Computed values

Calculations on ullmannite-type BiIrSe with r2SCAN yield a static relative permittivity of 27.5. Calculations on Mo3Se8W (P-6m2, No. 187) with r²SCAN and r²SCAN+rVV10 yield a static relative permittivity of 12.8. With r2SCAN, we obtain for BaGaO5Ta (C2/c, No. 15) a static relative permittivity of 21.8. With r²SCAN and r²SCAN+rVV10, we obtain for S3SeSnSr2 (Ama2, No. 40) a static relative permittivity of 10.7.